rev-vdW-DF2 gives OH on (CH<sub>3</sub>)<sub>3</sub>CN-precovered Mo(321) (3.0 (CH<sub>3</sub>)<sub>3</sub>CN/nm²) (A = 1.67 nm²) (remark: the layer has a lower arrangement that the search missed; the search may have missed a lower arrangement of the layer) a total net Bader charge summed over the adsorbate atoms of -0.60 e, an adsorbate-induced work function change of -0.02 eV and a harmonic ν<sub>max</sub> of the adsorbate of 3618 cm-1.
rev-vdW-DF2 predicts that atomic H adsorbed on Ir(211) precovered with 2.2 acac per nm² (1.82 nm² cell, acac: acetylacetonate) has a total net Bader charge summed over the adsorbate atoms of -0.11 e, an adsorbate-induced work function change of 0.00 eV and a harmonic ν<sub>max</sub> of the adsorbate of 1443 cm-1.
r2SCAN+rVV10 predicts that SiMe2(NMe2)2 adsorbed on bare monoclinic HfO2(001) (molecularly adsorbed at 0.95 per nm²) (remark: the surface is metastable, as it has a lower form; a bond of the surface opens) has a q<sub>ads</sub> (Bader, net) of 0.09 e and a shift in the local vacuum level above the surface upon adsorption of -1.15 eV.
rev-vdW-DF2 gives H<sub>2</sub> on Ni/Si-terminated NiSi(111) with 6.9 preadsorbed Cl atoms/nm² (A = 1.16 nm²) a total net Bader charge summed over the adsorbate atoms of -0.01 e, an adsorbate-induced work function change of 0.00 eV and a harmonic ν<sub>max</sub> of the adsorbate of 4274 cm-1.